With r2SCAN, we obtain for Y3Ru(021) surface (space group Pnma, #62) (remark: perhaps lowered by a distortion) a surface formation energy of 1.12 J m-2.